DFT results

According to RPBE, the point defect Sn$_{Fe}$ in ferrite (Fe) has an on-site magnetic moment of the solute of -0.1 Bohr magnetons and a defect-induced change in total magnetic moment of -1.5 Bohr magnetons.

According to r2SCAN+rVV10, a free-standing (111) film of 5 cation layers cut from monoclinic (P21/c) Hf0.5Zr0.5O2 (Hf and Zr in alternate planes, in-plane lattice relaxed, with areas as cut, bare) (remark: not checked against measurements) has an average bond distance in metal layer 1 counting inward from the surface (mean of top and bottom) of 2.100 Å, an average bond distance in metal layer 2 counting inward from the surface (mean of top and bottom) of 2.120 Å and an average bond distance in metal layer 3 counting inward from the surface (mean of top and bottom) of 2.121 Å.

At the r2SCAN+rVV10 level, the band of the rock of NH2 bonded to Al (2 modes per cell) at the reacting site before the step N-H* + SiMe3(NMe2) → N-SiMe3* + HNMe2 on AlN(10-10), with one NH2 on each top Al and one H on each top N (0.9 nm² cell) (remark: not checked against measurements; less sure, as it couples to atoms that were held) shows an infrared band strength per cell for out-of-plane polarisation of 4.8 km/mol.

According to LAK on r2SCAN geometries, an O atom (bonded to 4 In; 3.60 Å from the defect) at interstitial H (charge +1; as a hydroxyl; nearest metals Zn at 2.5 Å, In at 2.7 Å, In at 2.8 Å, In at 3.2 Å and In at 3.2 Å) in non-crystalline In–Ga–Zn oxide with [In]:[Ga]:[Zn] = 2:1:1 (remark: such values missed their lab check; a learned potential made the glass) has an oxygen-17 quadrupolar coupling C_Q of -2.25 MHz.

According to DFT-r2SCAN, an O atom (bonded to 1 Ga and 3 Zn at 1.87 to 2.26 Å) in non-crystalline Ga-Zn oxide of metal composition Ga:Zn = 2:1 (pristine, quenched model 1) (remark: such values missed their lab check; a learned potential made the glass) has an oxygen-17 quadrupolar coupling C_Q of -2.70 MHz and an asymmetry parameter η of the electric field gradient tensor of 0.35.

According to optB88-vdW//r2SCAN+rVV10, the reaction C4H12NOSi* + H* → C4H13NOSi at a full inhibitor layer of bis(dimethylamino)dimethylsilane (bound by SiMe2(NMe2)2 + H* → SiC4H12N* + C2H7N; 1.7 per nm²) on amorphous HfO2 with 6.7 OH per nm² (1.19 nm² cell) (remark: r2SCAN+rVV10 missed its lab check on layers' densities and losses; one patch of a glass that a learned potential made) has an activation energy E$_a$ of 1.05 eV, a reaction energy ΔE, products in the adsorbed state of 0.99 eV, an E$_{rxn}$, separated final state of 2.71 eV and an energy of desorption of the volatile product of 1.72 eV.

According to rev-vdW-DF2, GeCl$_4$ adsorbate on a clean CoSi$_2$(111) substrate ending in a Si/Co/Si trilayer (0.91 intact molecules per nm²) (remark: not checked against measurements; at best metastable, as a reacted form is lower in r2SCAN+rVV10) has an adsorption energy E$_{ads}$ (negative = exothermic) of -0.41 eV.

According to PBE0-D3(BJ)//ωB97X-D3(BJ), the reactant complex of the gas-phase ligand exchange Cu(acac)2 + AlCl3 → Cu(acac)Cl + Al(acac)Cl2 (doublet; acac: acetylacetonate) (remark: not checked against measurements) has a H(298 K) − ΣH(free reactants, 298 K) of -161.7 kJ mol⁻¹.

At the DFT-r2SCAN level, Mg at the (11-21)[1-100] symmetric tilt grain boundary in hcp Ru (substituting for Ru 3.2 Å from the boundary plane, one solute atom per 0.84 nm²) (remark: this method missed its lab check) shows a segregation energy relative to a substitutional site in bulk Ru (negative = favorable segregation) of -0.15 eV.

According to r2SCAN+rVV10, Ce-doped m-Hf$_{0.5}$Zr$_{0.5}$O$_2$ (P21/c), 12.5 cat% Ce (coherent with the (001) plane of the polar phase at +2% biaxial strain, in its own most stable orientation, one SQS supercell (Hf$_{14}$Zr$_{14}$Ce$_4$O$_{64}$)) has an O effective coordination number of 3.4 and an average bond length of O of 2.151 Å.

At the ωB97X-D3(BJ) level, gaseous Ti(MeCp)F3⁺ (doublet, cation of: trifluoro(methylcyclopentadienyl)titanium) shows a zero-point energy of 3.215 eV.

At the r2SCAN+rVV10//rev-vdW-DF2 level, an adlayer of atomic F on Ru/Si-terminated CsCl-type RuSi(110) (0.97 nm² cell) (remark: not checked against measurements; the surface itself rearranges; at best metastable in rev-vdW-DF2; lies above a mixture of thinner and denser layers in rev-vdW-DF2; may be far too high, as forms that rebuild the surface were set aside) shows a ΔE$_f$ per adsorbate at 15.4 nm^-2 vs. F$_2$(g), mean of -3.44 eV.

According to ωB97M-V//ωB97X-D3(BJ), the gas-phase dissociative electron attachment e⁻ + MoMeF2 → MoF2⁻ + CH3 (remark: not checked against measurements; a ground state's spin is unsure) has a thermodynamic energy threshold E$_{thr}$ at 0 K of 1.36 eV.

At the DFT-r2SCAN level, vacancy-mediated cobalt diffusion in Mo$_2$C (Pbcn, No. 60) (replacing molybdenum, paired with a molybdenum vacancy, with a < c < b) (remark: this method missed its lab check; a lower path may be missing) shows a diffusion activation energy at constant vacancy concentration of 2.33 eV.

At the DFT-r2SCAN level, interstitial-type O defect near the boundary of non-crystalline SiO$_2$ on non-crystalline InGaZnO$_4$ (2.9 Å into the amorphous InGaZnO4 from interface 2, bonded to 2 O + 1 Zn at charge +2, bonded to 1 In + 1 Si + 2 Zn at charge -2) (remark: one site in one model; shallow levels aren't counted; includes a wider rearrangement of the stack; its depth differs with its charge) shows a stable defect charge at E$_F$ − E$_V$ = 0, with E$_V$ that of a-InGaZnO$_4$ of 1 e and a q at E$_F$ = E$_{CBM}$ of amorphous InGaZnO$_4$ of -2 e.

According to DFT-HSE06, the point defect N$_{O}$ in InGaZnO$_4$ (P2/m, No. 10) (ordered cation arrangement, at the O site with 3 In and 1 Zn nearest neighbours, mean distance 2.12 Å, net magnetization 1 μB in charge state +4 and 2 μB in charge state +3, metastable structure in charge state +3) (remark: it has rearranged away from the named sites; one charge is never the lowest (negative U); an unsure charge correction) has a mass-weighted structural difference ΔQ = (Σ m$_i$ ΔR_i²)^½ between charge states +4 and +3 of 4.52 amu^½ Å and a ΔR$_{max}$ between charge states +4 and +3 of 0.38 Å.

At the r2SCAN+rVV10 level, coherently strained Mo on Au(111) (1-ML overlayer) shows an E$_{vac}$ − E$_F$ of 5.46 eV, a minimum interatomic distance between the first monolayer and substrate Au of 2.79 Å, a mean Bader charge per first-layer atom of 0.31 e, a layer-resolved Hirshfeld spin moment per atom of the top layer, absolute value of 0.00 Bohr magnetons and a d-band centre of the outermost atomic layer, referenced to the Fermi energy of -0.12 eV.

At the LAK level, Chevrel phase LiMo$_6$Se$_8$ (R$\bar{3}$, No. 148) (r²SCAN geometry) shows a specific Sharvin conductance, (0001) plane of 0.172 ×10¹⁵ S/m², a specific Sharvin conductance, (10$\bar{1}$0) plane of 0.170 ×10¹⁵ S/m², a specific Sharvin conductance, (11$\bar{2}$0) plane of 0.165 ×10¹⁵ S/m² and a specific Sharvin conductance, (10$\bar{1}$1) plane of 0.162 ×10¹⁵ S/m².

At the r2SCAN+rVV10 level, an F atom (bonded to C; one of 6 alike) of intact adsorbed hexafluoroacetylacetone (enol) on bare Ir(111) (coverage 0.98 per nm²) shows a F–C bond length of 1.34 Å and a perpendicular height above the outermost heavy atom of the adsorbate-free substrate of 3.3 Å.

According to ωB97M-V//ωB97X-D3(BJ), the gas-phase dissociation MoBr2(CO)2⁺ → MoBr(CO)2 + Br⁺ (remark: not checked against measurements; a ground state's spin is unsure) has a D(0 K) of 6.79 eV.

At the RPBE//r2SCAN+rVV10 level, the reaction O-H* + HfCp(NMe2)3 → O-Hf(C5H5)(NMe2)2* + HNMe2 (with further changes of bonds; HfCp(NMe2)3 = (cyclopentadienyl)tris(dimethylamido)hafnium) on O-terminated TiN(111) with 1 ML O on the sites of the next N layer and H on 1/3 of the O atoms (0.93 nm² surface unit cell) (remark: not checked against measurements; other bonds change too) shows a reaction energy including product desorption, relative to the separated reactants of -1.25 eV.

According to r2SCAN-D4/SMD//B3LYP-D4 with no outer waters and a literature proton hydration energy, the aqueous equilibrium [Co(HO2)(H2O)5]²⁺ ⇌ [Co(O2)(H2O)5]⁺ + H⁺ (ligand, in any protonation state: peroxide) (remark: the same calculation in ωB97M-V/SMD missed its lab check; the method's mean absolute error on like measurements is 4.0 log units; a ligand is largely a radical, so the oxidation state is only formal) has an acidity constant pK_a at 25 °C of -3.1.

According to harmonic transition-state theory on r2SCAN+rVV10//rev-vdW-DF2, Al(CH$_3$)$_3$* → Al(CH$_3$)$_2$* + CH$_3$* on Al/Co-terminated CoAl(110) (remark: the same calculation in rev-vdW-DF2 missed its lab check on barriers; it probably has a faster way to split; DFT didn't follow the whole path; the slab's lower magnetic state isn't used) has a log10(k$_f$/s⁻¹) at 200 °C of 11.6, a log10(k$_f$/s⁻¹) at 300 °C of 11.8, a log10(k$_f$/s⁻¹) at 400 °C of 11.8, a log10 of the reverse rate constant in s⁻¹ at 300 °C, per site at unit coverages of 5.8 and a log10 of the probability of reaction per surface impingement from the gas at 300 °C of 0.0.

According to r2SCAN+rVV10, the reaction RuCpEt(CO)2 → Ru(C5H5)Et(CO)* + CO (RuCpEt(CO)2 = dicarbonyl(cyclopentadienyl)(ethyl)ruthenium) on β-Si$_3$N$_4$(0001) with 6.0 OH/nm² and 6.0 NH/nm² (1.50 nm² surface unit cell) (remark: the slab has a lower form) has a newly formed Ru-O bond length in the product of 2.20 Å.

According to HSE06 on r2SCAN geometries, an O atom (bonded to 2 In, 1 Ga and 1 Zn; 2.63 Å from the defect) at interstitial H (charge -1; as H on metal; nearest metals Zn at 1.6 Å, Zn at 1.9 Å, Zn at 2.8 Å, Zn at 3.0 Å and In at 3.1 Å) in non-crystalline In–Ga–Zn oxide with [In]:[Ga]:[Zn] = 2:1:3 (remark: such values missed their lab check; a learned potential made the glass; the structure isn't a minimum in HSE06; usually not the lowest form at this charge) has an oxygen-17 quadrupolar coupling C_Q of 3.16 MHz.

According to transition-state theory on optB88-vdW//r2SCAN+rVV10, methoxo(methyl)bis(methylcyclopentadienyl)hafnium adsorbed on a full inhibitor layer of acetic acid (bound by AcOH → C2H3O2* + ½ H2; 7.4 per nm²) on clean W(110) (1.48 nm² surface unit cell) (remark: not checked against measurements; its electronic state is in doubt; with estimated vibrations) has a base-10 logarithm of the rate constant for desorption of the intact molecule in s⁻¹ at 150 °C of 10.5 and a base-10 logarithm of the rate constant for desorption of the intact molecule in s⁻¹ at 250 °C of 12.1.

According to r2SCAN+rVV10, OH adsorbed on hydroxylated wurtzite ZnO(10-10), with 3.0 terminal OH, 3.0 bridging OH and 3.0 H2O per nm² (0.75 intact molecules per nm²) (remark: the gap nearly closes, so it's sensitive to the cell and method; at best metastable, as a reacted form is lower in r2SCAN+rVV10) has a surface deformation energy of 0.74 eV, an E$_{def}$(adsorbate) of 0.01 eV, an interaction energy of the deformed adsorbate and surface of -1.64 eV, a non-local dispersion part of the adsorption energy of -0.13 eV, a ΔZPE of adsorption of 0.13 eV and a largest harmonic wavenumber of the adsorbed species of 3782 cm-1.

At the LAK on r2SCAN geometries level, an H atom (neighbours Zn at 1.69 Å (which has 4 O), In at 1.95 Å (5 O); nearest O at 2.53 and 2.54 Å) at interstitial H (charge -1; as H on metal; nearest metals Zn at 1.7 Å, In at 2.0 Å, Ga at 2.5 Å, Zn at 3.0 Å and In at 3.1 Å) in non-crystalline In–Ga–Zn oxide with [In]:[Ga]:[Zn] = 4:2:3 (remark: such values missed their lab check, which had only other elements; a learned potential made the glass; usually not the lowest form at this charge; includes a lasting rearrangement of the glass) shows a nuclear quadrupole coupling constant C_Q of ²H of 0.068 MHz and an asymmetry parameter η of the electric field gradient tensor of 0.11.

At the HSE06 (partly with r2SCAN force constants) + T-matrix and Boltzmann transport level, C on Sb's site in zinc-blende GaSb (F-43m) (charge -1, no free-carrier scattering, 1e20 defects/cm³) (remark: the same calculation in r2SCAN missed its lab check on dopants that give free carriers; the defect's scattering is probably a little low) shows a reduction in lattice thermal conductivity at 300 K of 40 % and an additional thermal resistivity at 300 K of 16 m K/kW.

At the DFT-HSE06 level, Ti_W–H_ad complex in free-standing monolayer 2H-WS$_2$ (remark: the same atoms are lower as another defect; such sites, shapes and spins missed their lab check) shows a separation between the Ti atom and its closest neighbour, S, for q = -1 of 2.39 Å, a Bader charge of Ti for the defect in charge state -1 of 1.66 e, a separation between the H atom and its closest neighbour, S, for q = -1 of 1.35 Å, a height of the H atom above the outermost atomic plane (q = -1) of 1.20 Å and a Bader charge of H for the defect in charge state -1 of 0.05 e.

At the rev-vdW-DF2 level, CH3Br adsorbed on Al-terminated Al3Ti(110) (remark: this method missed its lab check) shows an E$_{ads}$ (negative if bound) of -0.37 eV and an E$_f$ [CH$_4$(g)/HBr(g)/H$_2$(g) reference] of 0.39 eV.

According to DD-r2SCAN, interstitial F in wurtzite GaN (P63mc) (net spin 1 μB at charge 0 and 0 μB at charge -1) (remark: one charge is never the lowest (negative U)) has a mass-weighted structural difference ΔQ = (Σ m$_i$ ΔR_i²)^½ between charge states 0 and -1 of 5.69 amu^½ Å and a ΔR$_{max}$ between charge states 0 and -1 of 0.55 Å.